First-principles data

Within DFT-HSE06, Mo-site Ta paired with a neighbouring S vacancy in free-standing ML 2H-MoS2 (remark: not checked against measurements) is found to have a formation energy when neutral (from bcc Ta, bcc Mo and α-S) of 2.36 eV.
S-site Al in free-standing 2H-WS2 single layer was studied in rev-vdW-DF2 (remark: a lower bound, as the guest's own compounds aren't counted; not checked against measurements), where its formation energy in charge state 0, W-rich conditions, with Al in equilibrium with fcc Al equals 2.83 eV and its formation energy in charge state 0, S-rich conditions, with Al in equilibrium with fcc Al equals 4.08 eV.
W-site Ir in free-standing 2H-WSe2 single layer was studied in DFT-HSE06 (remark: a hybrid suits the metal reservoir poorly; not checked against measurements), where its defect formation energy at q = 0 with bulk fcc Ir and bcc W reservoirs equals 3.16 eV.
Within rev-vdW-DF2, NH2-for-Se substitution in a suspended 2H-MoSe2 monolayer (remark: not checked against measurements) is found to have a formation energy when neutral (from N2 gas, H2 gas and solid Se) of 1.26 eV.